Crystal & Symmetry & Case & Theory & Remark & Result \\
\hline
ZnCu2Zr & Fm-3m, cubic & - & WC & - & density of states within about 0.2 eV of the Fermi level 0.328 states/eV per atom; mean Fermi velocity 5.564 10⁵ m/s \\
CuAl2-type Sn2Fe & - & Re_{Fe}, 1 in 8 & HISS & not the ground state & density of states within about 0.4 eV of the Fermi level 0.295 states/eV per atom; spin polarisation near the Fermi level 5.72 %; net spin moment of the cell 18.27 μB; largest spin moment on one atom 2.994 μB \\
Zr3GaO & Cmcm & - & DFT-LDA & - & density of states within about 0.4 eV of the Fermi level 0.611 states/eV per atom \\
SnTiZn2Na4S2Se6 & Cm, monoclinic & - & BEEF-vdW & - & mean electron effective mass 0.27 electron masses \\